First-principles data

At the DFT (r2SCAN) level, copper germanate (CuGeO$_3$) [P2$_1$/c] (at 300 K) shows a cubic forces at classical thermal displacements percent of harmonic of 14, a four phonon percent of heat carrying phonons scattering of 4 and a tunnelling percent of conductivity of 4.
According to r2SCAN with spin–orbit coupling, hole carriers in zircon-type calcium chromate has a Seebeck coefficient at 300 K (doping 1e+18 per cm³) of 725 μV/K, a Seebeck coefficient at 300 K (doping 1e+19 per cm³) of 527 μV/K, a Seebeck coefficient at 300 K (doping 1e+20 per cm³) of 331 μV/K and a Seebeck coefficient at 300 K (doping 1e+21 per cm³) of 155 μV/K.